{"compound": "amorphous Ni2Si", "system": "melt-quenched", "method": "r2SCAN on PBEsol geometries", "remark": "a learned potential made the glass", "approximate Ni share of the PDOS at EF [%]": 93, "approximate Si share of the PDOS at EF [%]": 7}
{"compound": "BH3 adsorbed on fluorinated monoclinic HfO2(-111), with 18.3 F per nm²", "system": "coverage 0.76 per nm², intact", "method": "RPBE-D3//r2SCAN+rVV10", "remark": "not checked against measurements; counts from the monomer, though the vapour can be largely dimers; the surface is metastable, as it has a lower form", "energy of adsorption, negative when adsorption is favorable [eV]": -0.48}
{"compound": "TiAl3", "space_group": "I4/mmm", "system": "Mn_Al defect, most favorable crystallographically distinct site", "method": "PBEsol on r2SCAN geometries", "remark": "not checked against measurements", "solution energy of Mn relative to bulk Mn and bulk Al [eV]": 1.16}
{"compound": "Si(100)-(2×1), with one NH2 and one H on each dimer, and every NH2 on the same side of the row", "system": "band of the Si-H stretch of SiH bonded to three Si (3 modes per cell) at the reacting site after the step N-H* + HfCl4 → N-HfCl3* + HCl, 1.2 nm² cell", "method": "r2SCAN+rVV10", "remark": "the product may have lower forms", "intensity-weighted mean harmonic frequency [cm-1]": 2174, "anharmonic wavenumber estimated from a Morse potential [cm-1]": 2095, "harmonic band position after H → D exchange [cm-1]": 1563}
{"compound": "amorphous Ga2O3", "system": "O atom (bonded to 3 Ga; 2.47 Å from the defect) at an O vacancy (charge +2; the missing O was bonded to 3 Ga; nearest metals Ga at 1.8 Å, Ga at 2.2 Å, Ga at 2.4 Å, Ga at 2.4 Å and Ga at 3.2 Å)", "method": "LAK on r2SCAN geometries", "remark": "such values missed their lab check; a learned potential made the glass; includes a lasting rearrangement of the glass", "nuclear quadrupole coupling constant C_Q of ¹⁷O [MHz]": 5.12}
{"compound": "CHOH* decomposition to CH* + OH* on an Si-terminated PtSi(011) slab with axes labelled so that b < a < c", "method": "optB88-vdW//rev-vdW-DF2", "remark": "the same calculation in rev-vdW-DF2 missed its lab check", "Ea from the adsorbed reactant [eV]": 0.75}
{"compound": "amorphous ZrO2 film on amorphous SiO2", "system": "O atom (bonded to 4 Zr at 2.05 to 2.57 Å; 4.8 Å into the amorphous ZrO2 from the interface) in a stack", "method": "HSE06 ΔSCF", "remark": "atoms' shifts narrowly missed their lab check; one small model of the interface", "O 1s binding energy shift relative to the average inside the amorphous ZrO2 [eV]": -0.02}
{"compound": "monoclinic (P21/c) ZrO2 with La on 6.25% of the cation sites and Ta on 6.25% of the cation sites", "system": "clamped to the polar phase's (001) plane at -2% biaxial strain, in its own lowest orientation, one quasi-random Zr28La2Ta2O64 cell", "method": "DFT (PBEsol)", "remark": "not checked against measurements", "shortest edge length of the pseudo-cubic unit cell [Å]": 4.984, "intermediate edge length of the pseudocubic cell [Å]": 5.171, "largest of the three pseudocubic cell lengths [Å]": 5.425}
{"compound": "isolated neutral Be–N atom pair", "system": "lowest electronic state found, unrestricted calculation", "method": "scalar-relativistic r2SCAN", "⟨S²⟩ at 0.25 Å": 0.75, "⟨S²⟩ at 0.3 Å": 0.75, "⟨S²⟩ at 0.35 Å": 0.75, "⟨S²⟩ at 0.4 Å": 0.75, "⟨S²⟩ at 0.45 Å": 0.75, "⟨S²⟩ at 0.5 Å": 0.75}
{"compound": "α-AlF3(01-12) with one added AlF3 unit", "system": "reaction AlH* + F* + H2(g) → AlH2* + HF(g) at the added Al atom (originally bonded to 5 F), 1.92 nm² cell", "method": "RPBE//r2SCAN+rVV10", "remark": "not checked against measurements; a state may be metastable", "reaction energy of the ligand's uptake [eV]": 1.87}
{"compound": "isolated neutral Sr–Nb atom pair", "system": "lowest state found, E(AB) − E(A) − E(B)", "method": "scalar-relativistic CCSD(T)", "remark": "not checked against measurements", "interatomic potential at 0.3 Å [eV]": 9656.8, "interatomic potential at 0.45 Å [eV]": 3298.9, "interatomic potential at 0.5 Å [eV]": 2352.9, "interatomic potential at 0.6 Å [eV]": 1288.2, "interatomic potential at 0.7 Å [eV]": 772.9, "interatomic potential at 0.8 Å [eV]": 488.4}
{"compound": "pristine (001) facet of C54-type TiSi2", "system": "C atom (in C3H9Pt; bonded to 3 H and Pt, and to Ti of the surface; one of 2 alike) of reacted Pt(MeCp)Me3 (split into C3H9Pt (on Si and Ti) and C6H7 (on Ti)), adsorbed at a surface density of 0.64 × 10¹⁴ per cm²", "method": "r2SCAN ΔSCF on r2SCAN+rVV10 geometries", "remark": "not checked against measurements; the thin slab distorts; the surface is metastable, as it has a lower form; other products may be lower", "C 1s BE shift (adsorbate-free surface WF added, ref. C bonded to 3 H and Pt in MeCpPtMe3 gas) [eV]": -1.14, "initial-state part of the C 1s shift (relative to C bonded to 3 H and Pt in gaseous Pt(MeCp)Me3, after adding the adsorbate-free surface's work function) [eV]": 1.04, "final-state (screening) part of the C 1s shift (relative to C bonded to 3 H and Pt in gaseous Pt(MeCp)Me3, after adding the adsorbate-free surface's work function) [eV]": -2.18}
{"compound": "isolated neutral H–Ru atom pair", "system": "lowest state found, E(AB) − E(A) − E(B)", "method": "scalar-relativistic PBE0", "remark": "not checked against measurements", "interatomic potential at 1.2 Å [eV]": -0.619, "interatomic potential at 1.3 Å [eV]": -1.708}
{"compound": "bare (100) face of TiN", "system": "bis(ethylcyclopentadienyl)ruthenium adsorbed on a full inhibitor layer of hexanethiol (bound by HexSH → C6H13S* + ½ H2; 5.6 per nm²), less one molecule per cell,, surface cell area 1.78 nm², p = 10 Pa", "method": "transition-state theory on r2SCAN+rVV10", "remark": "not checked against measurements; with estimated vibrations", "log10(equilibrium coverage) of the molecularly adsorbed species at 250 °C, as a fraction of sites and with reactions neglected": -8.3}
{"compound": "gaseous Se(NMe2)(OH)", "system": "name: (dimethylamido)(hydroxo)selenium", "method": "ωB97X-D3(BJ)", "selenium–nitrogen distance [Å]": 1.791, "selenium–oxygen distance [Å]": 1.815, "θ(N–Se–O) [°]": 103}
{"compound": "SiF* → F* + Si* on the Si-terminated (110) surface of Mo5Si3", "method": "harmonic transition-state theory on optB88-vdW//rev-vdW-DF2", "remark": "the same calculation in rev-vdW-DF2 missed its lab check on barriers; the saddle has no imaginary mode on a rigid slab", "log10 of the forward rate coefficient in s⁻¹ at 200 °C": 1.3, "log10 of the forward rate coefficient in s⁻¹ at 300 °C": 3.2, "log10 of the forward rate coefficient in s⁻¹ at 400 °C": 4.6, "log₁₀(k_−1/s⁻¹), reverse step, per site with θ = 1 for each reacting adsorbate, T = 300 °C": 8.1}